When UGa$_{2}$O$_{6}$ (P$\bar{3}$1m, #162) (temperature: 300) is calculated with Boltzmann equation in r2SCAN, the lattice thermal conductivity (κ$_{xx}$ + κ$_{yy}$ + κ$_{zz}$)/3 at 300 K in r2SCAN is 13.3 W/m·K.
In experiments on TiBaO3 (P4mm), the thermal conductivity is 3 W/(m K) (ceramic). We ran Boltzmann equation in r2SCAN on rhombohedral TiBaO$_{3}$ (temperature: 300) and found that its lattice thermal conductivity (κ$_{xx}$ + κ$_{yy}$ + κ$_{zz}$)/3 at 300 K in r2SCAN is 7.3 W/m·K.
When BeSrF$_{4}$ (P2$_{1}$/c, #14) (temperature: 300) is calculated with Boltzmann equation in r2SCAN, the lattice thermal conductivity (κ$_{xx}$ + κ$_{yy}$ + κ$_{zz}$)/3 at 300 K in r2SCAN is 1.7 W/m·K, the minimum principal component of κ$_{ph}$(300 K) from the BTE at the r²SCAN level is 1.53 W/m·K, the κ$_{L}$,max/κ$_{L}$,min at 300 K (r2SCAN, BTE) is 1.25, the mean fractional phonon linewidth at T = 300 K from r²SCAN Boltzmann transport calculations is 4.2 % and the proportion of κ$_{L}$ due to wave-like phonon tunnelling at 300 K (Boltzmann equation, r2SCAN) is 25 %.
When TiPN$_{3}$ (Pmc2$_{1}$, #26) (temperature: 300) is calculated with Boltzmann equation in r2SCAN, the lattice thermal conductivity (κ$_{xx}$ + κ$_{yy}$ + κ$_{zz}$)/3 at 300 K in r2SCAN is 32.1 W/m·K, the minimum principal component of κ$_{ph}$(300 K) from the BTE at the r²SCAN level is 20.33 W/m·K, the κ$_{L}$,max/κ$_{L}$,min at 300 K (r2SCAN, BTE) is 2.63, the mean fractional phonon linewidth at T = 300 K from r²SCAN Boltzmann transport calculations is 1.0 % and the proportion of κ$_{L}$ due to wave-like phonon tunnelling at 300 K (Boltzmann equation, r2SCAN) is 1 %.
When Th$_{2}$N$_{2}$S (P$\bar{3}$m1, #164) (temperature: 300) is calculated with Boltzmann equation in r2SCAN, the lattice thermal conductivity (κ$_{xx}$ + κ$_{yy}$ + κ$_{zz}$)/3 at 300 K in r2SCAN is 17.1 W/m·K.
When half-Heusler RuVSb is calculated with Boltzmann equation in r2SCAN, the lattice thermal conductivity (κ$_{xx}$ + κ$_{yy}$ + κ$_{zz}$)/3 at 300 K in r2SCAN is 16.8 W/m·K.
As measured, YVO4 (I41/amd) has a thermal conductivity of 7 W/(m K) (single crystal, along a, undoped, approximate literature average). When YVO4 (I41/amd) (temperature: 300) is calculated with Boltzmann equation in r2SCAN, the lattice thermal conductivity (κ$_{xx}$ + κ$_{yy}$ + κ$_{zz}$)/3 at 300 K in r2SCAN is 9.2 W/m·K, the minimum principal component of κ$_{ph}$(300 K) from the BTE at the r²SCAN level is 8.13 W/m·K, the κ$_{L}$,max/κ$_{L}$,min at 300 K (r2SCAN, BTE) is 1.39, the mean fractional phonon linewidth at T = 300 K from r²SCAN Boltzmann transport calculations is 1.9 % and the proportion of κ$_{L}$ due to wave-like phonon tunnelling at 300 K (Boltzmann equation, r2SCAN) is 5 %.
When M'-type TaYO$_{4}$ (temperature: 300) is calculated with Boltzmann equation in r2SCAN, the lattice thermal conductivity (κ$_{xx}$ + κ$_{yy}$ + κ$_{zz}$)/3 at 300 K in r2SCAN is 6.4 W/m·K, the minimum principal component of κ$_{ph}$(300 K) from the BTE at the r²SCAN level is 4.56 W/m·K, the κ$_{L}$,max/κ$_{L}$,min at 300 K (r2SCAN, BTE) is 1.69, the mean fractional phonon linewidth at T = 300 K from r²SCAN Boltzmann transport calculations is 1.9 % and the proportion of κ$_{L}$ due to wave-like phonon tunnelling at 300 K (Boltzmann equation, r2SCAN) is 5 %.
We ran Boltzmann equation in r2SCAN on GaLiF$_{3}$ (P$\bar{1}$, #2) (temperature: 300) and found that its lattice thermal conductivity (κ$_{xx}$ + κ$_{yy}$ + κ$_{zz}$)/3 at 300 K in r2SCAN is 2.22 W/m·K.
Experimentally, TiO2 (anatase, I41/amd) has a thermal conductivity of 5.7 W/(m K) (300 nm polycrystalline sputtered film, through-thickness, electrical conductivity below 3 S/m, pulsed light heating thermoreflectance). We ran Boltzmann equation in r2SCAN on anatase TiO$_{2}$ (I4$_{1}$/amd, #141) (temperature: 300) and found that its lattice thermal conductivity (κ$_{xx}$ + κ$_{yy}$ + κ$_{zz}$)/3 at 300 K in r2SCAN is 10.4 W/m·K.
When SnIn$_{2}$ZnN$_{4}$ (I$\bar{4}$2m, #121) (temperature: 300) is calculated with Boltzmann equation in r2SCAN, the lattice thermal conductivity (κ$_{xx}$ + κ$_{yy}$ + κ$_{zz}$)/3 at 300 K in r2SCAN is 49.3 W/m·K, the minimum principal component of κ$_{ph}$(300 K) from the BTE at the r²SCAN level is 48.82 W/m·K, the κ$_{L}$,max/κ$_{L}$,min at 300 K (r2SCAN, BTE) is 1.03, the mean fractional phonon linewidth at T = 300 K from r²SCAN Boltzmann transport calculations is 0.4 % and the proportion of κ$_{L}$ due to wave-like phonon tunnelling at 300 K (Boltzmann equation, r2SCAN) is 0.0 %.
When TiZnN$_{2}$ (P$\bar{4}$m2, #115) (temperature: 300) is calculated with Boltzmann equation in r2SCAN, the lattice thermal conductivity (κ$_{xx}$ + κ$_{yy}$ + κ$_{zz}$)/3 at 300 K in r2SCAN is 39.3 W/m·K.